Within DFT-PBE, Au6In4SnBi (C2/m) (-3.6% biaxial strain in the (010) plane) is found to have a near-Fermi-level density of states (DOS, window half-width ≈ 0.4 eV) of 0.402 states/eV per atom and a mean in-plane normal stress in the tension-positive convention of -1.686 GPa.
Within DFT-PBE, WMo5N6 (P-3m1, no. 164) is found to have a near-Fermi-level density of states (DOS, window half-width ≈ 0.4 eV) of 0.482 states/eV per atom.
Within DFT-PBE, WMo2N3 (P-3m1, no. 164) (+2% [0001] uniaxial strain) is found to have a near-Fermi-level density of states (DOS, window half-width ≈ 0.4 eV) of 0.499 states/eV per atom.
Within LDA (VWN), TaW3C2 (P6_3/mmc, no. 194) (at 12 gigapascals) is found to have a near-Fermi-level density of states (DOS, window half-width ≈ 0.4 eV) of 0.663 states/eV per atom.
Within AM05, Ni7Ge2Si2 (P3m1, no. 156) is found to have a near-Fermi-level density of states (DOS, window half-width ≈ 0.4 eV) of 0.491 states/eV per atom.
PtNiGe (Pm, no. 6) ((010) biaxial strain, ε = +0.8%) was studied in DFT-PBE, where its near-Fermi-level density of states (DOS, window half-width ≈ 0.4 eV) equals 0.287 states/eV per atom, its ΔE vs. the undeformed cell equals 0.248 meV atom⁻¹ and its mean in-plane normal stress in the tension-positive convention equals 0.266 GPa.
Within DFT (LDA), Ir11Ni (P-6m2) (+2.4% uniaxial strain along [1-100], other dimensions held) is found to have a near-Fermi-level density of states (DOS, window half-width ≈ 0.4 eV) of 1.366 states/eV per atom.
Al4Zr3C6 (R-3m, no. 166) was studied in DFT-r2SCAN, where its near-Fermi-level density of states (DOS, window half-width ≈ 0.4 eV) equals 0.138 states/eV per atom.
Within DFT-PBEsol, NiAs-type CrTe (ferromagnetic (0001) sheets with alternating magnetization) (remark: doubtful) is found to have a near-Fermi-level density of states (DOS, window half-width ≈ 0.4 eV) of 0.972 states/eV per atom.
Within DFT (LDA), MnFe2Ni9 (Cmmm) (+1.6% biaxial strain in the (001) plane, other dimensions held) is found to have a near-Fermi-level density of states (DOS, window half-width ≈ 0.4 eV) of 0.964 states/eV per atom, a spin polarization around the Fermi energy of -27.10 % and a largest single-site spin moment (m_max) of 3.077 Bohr magnetons.
Within DFT-PBE, CoNi3Si8 (Cmmm, no. 65) (+1% [001] uniaxial strain) is found to have a near-Fermi-level density of states (DOS, window half-width ≈ 0.4 eV) of 0.216 states/eV per atom, a ΔE vs. the undeformed cell of 0.661 meV atom⁻¹ and a uniaxial normal stress (compression negative) of 1.776 GPa.
CaMg4Ta (P-6m2, no. 187) was studied in DFT-PBEsol, where its near-Fermi-level density of states (DOS, window half-width ≈ 0.4 eV) equals 0.843 states/eV per atom.
Within GFN1-xTB (tight binding), Mo3ReS8 (Pmm2, no. 25) ((010) biaxial strain, ε = -2%) (remark: doubtful: it relaxed to a cell whose proportions differ from the given one's by over 8%) is found to have a near-Fermi-level density of states (DOS, window half-width ≈ 0.4 eV) of 0.231 states/eV per atom, a ΔE vs. the undeformed cell of 8.253 meV atom⁻¹ and a mean in-plane normal stress in the tension-positive convention of -3.736 GPa.
Within DFT-r2SCAN, AuCuSn2 (P3m1, no. 156) is found to have a near-Fermi-level density of states (DOS, window half-width ≈ 0.4 eV) of 0.315 states/eV per atom.
V2TaTiC4 (P2/c, no. 13) ((100) biaxial strain, ε = -1.5%) was studied in DFT-r2SCAN, where its near-Fermi-level density of states (DOS, window half-width ≈ 0.4 eV) equals 0.388 states/eV per atom, its ΔE vs. the undeformed cell equals 9.203 meV atom⁻¹ and its mean in-plane normal stress in the tension-positive convention equals -10.31 GPa.
HfZrTi2Si8 (Amm2) (-2% biaxial strain in the (001) plane) was studied in AM05, where its near-Fermi-level density of states (DOS, window half-width ≈ 0.4 eV) equals 0.260 states/eV per atom.
Ta2NbN3 (P-6m2, no. 187) was studied in DFT-PBE, where its near-Fermi-level density of states (DOS, window half-width ≈ 0.4 eV) equals 0.269 states/eV per atom.
PdPt2Co3O6 (C2/m, no. 12) was studied in DFT-PBEsol, where its near-Fermi-level density of states (DOS, window half-width ≈ 0.4 eV) equals 0.270 states/eV per atom.
ordered PtSe0.5Te1.5 (Pm, no. 6) was studied in DFT-PBEsol, where its near-Fermi-level density of states (DOS, window half-width ≈ 0.4 eV) equals 0.343 states/eV per atom and its total energy with respect to the Cm-ordered phase equals -1.297 meV atom⁻¹.
Ti2Hf3Nb2C7 (Imm2, no. 44) was studied in DFT-PBE, where its near-Fermi-level density of states (DOS, window half-width ≈ 0.4 eV) equals 0.242 states/eV per atom.
Within DFT-PBE, B2 AuZn (Pm-3m, no. 221) is found to have a near-Fermi-level density of states (DOS, window half-width ≈ 0.4 eV) of 0.238 states/eV per atom.
Li2Cd5 (P4/mbm, no. 127) was studied in DFT-PBEsol (remark: doubtful), where its near-Fermi-level density of states (DOS, window half-width ≈ 0.4 eV) equals 0.305 states/eV per atom.
Within vdW-DF-C09, anti-Th3P4-type La4Bi3 is found to have a near-Fermi-level density of states (DOS, window half-width ≈ 0.4 eV) of 0.959 states/eV per atom.
W3TaS4Se4 (P-6m2, no. 187) (using the W3VS4Se4 cell parameters) was studied in PBE+D3(BJ) (remark: doubtful), where its near-Fermi-level density of states (DOS, window half-width ≈ 0.4 eV) equals 0.213 states/eV per atom.